First-principles data

gas-phase dissociation TiH(iPr)3 → TiH(iPr)2 + iPr / PBE0-D3(BJ)//ωB97X-D3(BJ) (remark: not checked against measurements) / bond dissociation energy (BDE) at 0 K: 2.17 eV
gas-phase dissociation Fe(dmbd) → Fe + dmbd, dmbd: 2,3-dimethylbutadiene / CCSD(T)//ωB97X-D3(BJ) (remark: not checked against measurements) / bond dissociation energy (BDE) at 0 K: 0.91 eV
the gas-phase dissociation ZrH(vinyl)3 → Zr(vinyl)3 + H / PBE0-D3(BJ)//ωB97X-D3(BJ) (remark: not checked against measurements) / bond dissociation energy (BDE) at 0 K: 2.88 eV
removal of CO from gaseous Mn(CF3)(CO)4 to leave Mn(CF3)(CO)3 / ωB97M-V//ωB97X-D3(BJ) (remark: not checked against measurements) / bond dissociation energy (BDE) at 0 K: 1.32 eV
splitting of a free SnF4(PH3) molecule into neutral SnF3(PH3) and F fragments / CCSD(T)//ωB97X-D3(BJ) (remark: not checked against measurements) / bond dissociation energy (BDE) at 0 K: 4.83 eV
gas-phase dissociation IrCp(CO)(thf) → Ir(CO)(thf) + Cp, thf: tetrahydrofuran / r²SCAN-D4//ωB97X-D3(BJ) (remark: not checked against measurements) / bond dissociation energy (BDE) at 0 K: 2.76 eV
gas-phase dissociation nacnac → CH3NC(CH3)CHC(CH3)NCH2 + H, parent molecule: the neutral radical of the N,N'-dimethyl-2,4-pentanediiminato ligand / CCSD(T)//ωB97X-D3(BJ) (remark: not checked against measurements) / bond dissociation energy (BDE) at 0 K: 1.98 eV
removal of NiPr2 from gaseous MgCl(NiPr2) to leave MgCl / PBE0-D3(BJ)//ωB97X-D3(BJ) (remark: not checked against measurements) / bond dissociation energy (BDE) at 0 K: 2.89 eV